DFT results

one In atom on free-standing pristine monolayer 1H-MoS2, where it lands
functional: r²SCAN+rVV10
remark: the spin state depends on the k-mesh
Hirshfeld spin population of In, N↑ − N↓: 0.00 Bohr magnetons
total magnetic moment: 1 Bohr magnetons